Calculated properties

[DFT-PBEsol] Ca2SnPCl3 (P4/mmm, tetragonal): electronic density of states near the Fermi level (within about 0.4 eV) = 0.129 states/eV per atom
[PBE+D3(BJ)] Hf2SSeTe2 (Cm), neutral Se vacancy (site 1 of 2), 24-atom cell: electronic density of states near the Fermi level (within about 0.4 eV) = 0.355 states/eV per atom
[DFT (r2SCAN)] TaNb3PN3 (Pm, monoclinic) (remark: doubtful: the average over energy may be far from the value at the Fermi level itself, and can even change the other way): electronic density of states near the Fermi level (within about 0.4 eV) = 0.125 states/eV per atom
[DFT-PBEsol] Zr2Ti3N5 (C2/m): electronic density of states near the Fermi level (within about 0.4 eV) = 0.402 states/eV per atom
[DFT-PBE] MoRe (R-3m): electronic density of states near the Fermi level (within about 0.4 eV) = 0.962 states/eV per atom
[DFT-PBEsol] L21 TiFe2Sn, Al_Sn defect, 25% Al: electronic density of states near the Fermi level (within about 0.4 eV) = 0.462 states/eV per atom
[DFT-PBEsol] FeScInS4 (Imma, orthorhombic): electronic density of states near the Fermi level (within about 0.4 eV) = 0.433 states/eV per atom, spin polarization P close to the Fermi level = -97.37 %, largest atomic spin magnetic moment = 3.270 μB
[DFT (LDA)] Ga4AsSb3 (R3m, rhombohedral): electronic density of states near the Fermi level (within about 0.4 eV) = 0.043 states/eV per atom
[LAK] Nb2VSnO8 (Imm2, orthorhombic): electronic density of states near the Fermi level (within about 0.4 eV) = 0.271 states/eV per atom, spin polarization P close to the Fermi level = 64.08 %, largest atomic spin magnetic moment = 2.227 μB
[DFT-PBEsol] In2NP (P3m1, trigonal): electronic density of states near the Fermi level (within about 0.4 eV) = 0.120 states/eV per atom
[DFT (r2SCAN)] CaGa2Sb2 (R-3m, rhombohedral), V_Ga^{0} defect, 35-atom cell: electronic density of states near the Fermi level (within about 0.4 eV) = 0.196 states/eV per atom
[rSCAN] InGaNAs (Pmm2), under -2% of biaxial strain in the (100) plane (on the ordered crystal's own axes): electronic density of states near the Fermi level (within about 0.4 eV) = 0.138 states/eV per atom
[DFT-PBEsol] W2Ge3 (I4/mmm, tetragonal): electronic density of states near the Fermi level (within about 0.4 eV) = 0.530 states/eV per atom
[optB88-vdW] ZrTi2PtSi4 (Pm, monoclinic): electronic density of states near the Fermi level (within about 0.4 eV) = 0.585 states/eV per atom
[DFT-PBE] MgSnSe2 (P4/mmm, tetragonal): electronic density of states near the Fermi level (within about 0.4 eV) = 0.093 states/eV per atom, largest normal-mode wavenumber at the simulation cell's Brillouin-zone center = 114.3 1/cm
[DFT (r2SCAN)] Y4C4I3Br, sheet: electronic density of states near the Fermi level (within about 0.4 eV) = 0.238 states/eV per atom